According to PET-MAD-S 1.6 (machine-learned potential), the (11$\bar{2}$0) surface of rhombohedral BaLa$_{2}$Pt (R$\bar{3}$m, no. 166) (thickness t = 6.3 Å) has a surface energy σ of 0.73 J/m².

According to BEEF-vdW, tetragonal Ni$_{8}$Zr$_{5}$Ti$_{3}$ (I4/mmm, no. 139) (remark: doubtful: it includes the strain energy of another functional's geometry) has a ΔH$_{f}$ of -0.33 eV atom⁻¹.

According to r2SCAN, Pt incorporated on the Pd sublattice in tetragonal Pd$_{2}$AuCu$_{3}$ (P4/mmm, no. 123) (substitution level 1/8) has a length of lattice vector a of 3.045 angstrom, a lattice parameter c of 8.820 angstrom, a ⟨d⟩ from the doped site to its 14 NNs of 2.767 angstrom and a ΔV$_{atom}$/V$_{atom}$ of 0.078 %.

According to PBEsol+DMFT, the (001) surface of monoclinic Cr$_{2}$AgS$_{4}$ (C2/m, no. 12) (thickness t = 15.8 Å) has a maximum PM-phase persistent d-shell moment of 2.978 μB and an instantaneous d-shell moment (maximum over sites) of 3.232 μB.

At the PET-OMAD-S+D3(BJ) (machine-learned potential) level, BeCd4SSe4 (R3m) shows a ΔH$_{f}$ of -0.51 eV atom⁻¹.

According to MACE-MPA-0 (machine-learned potential), orthorhombic Nb$_{4}$VW$_{3}$ (Cmmm, no. 65) has a mean atomic volume of 16.8 Å³ per atom.

At the HSE06 level, Ag incorporated on the Ir sublattice (11-fold site) in rhombohedral Sc$_{2}$Hf$_{2}$Ir$_{3}$ (R$\bar{3}$m, no. 166) (substitution level 1/21) shows a ΔE$_{sub}$ of 2.76 eV.

At the PBEsol+D3(BJ) level, a free-standing 2D crystal of rhombohedral SnS$_{2}$ (R$\bar{3}$m, no. 166) (2 monolayers) shows a hole conductivity effective mass (directional harmonic mean) of 0.495 m_e.